First-principles data

| Compound | Space group | Functional | max. atomic spin moment ms [μ_B] |
|---|---|---|---|
| trigonal V3S5Se | P3m1, trigonal | HISS | 1.262 |